Formula	Symmetry	Case	Functional	Remark	Defect formation energy [eV]
Bi<sub>3</sub>SbTe<sub>6</sub>	P1, No. 1	neutral Te-site vacancy (site 2 of 6), 30-atom supercell, elemental reference states	DFT-LDA	doubtful: it includes the strain energy of another functional's geometry	2.01